crystal, space group, case, functional, remark, result
delafossite InAgO2, R-3m, +3.38% shear strain between [1-100] and [11-20], r2SCAN, -, energy relative to the unstrained cell 2.895 meV/atom; shear stress 1.790 GPa
Sn₂BaTe₃, P3̄m1, under uniaxial strain of -1.2% in the [0001] direction, PET-OMat-S (machine-learned potential), -, "energy relative to the unstrained cell 0.489 meV/atom; uniaxial stress, positive in tension -0.358 GPa"
H₃GaNF₃, Aem2, +1.5% equibiaxial strain in (010), PBEsol, -, "energy relative to the unstrained cell 0.485 meV/atom; mean in-plane stress, positive in tension 1.101 GPa"
face-centered tetragonal indium metal, -, "[001] axis strained by +3%, remaining dimensions unchanged", PBEsol, "doubtful: the k-mesh, or the interpolation on it, may be too coarse", "energy relative to the unstrained cell 4.094 meV/atom; uniaxial stress, positive in tension 1.609 GPa"